low-density amorphous structure of InGaZnO4 at 5.24 grams per cubic centimetre, O atom (neighbours Ga at 1.83 Å (which has 4 O), Zn at 2.03 Å (4 O), In at 2.10 Å (5 O)), defect-free, quenched sample 1 by HSE06 ΔSCF on r2SCAN geometries (remark: not checked against measurements; a learned potential made the glass) => O 1s core-level binding energy shift relative to the O average in the defect-free film -0.07 eV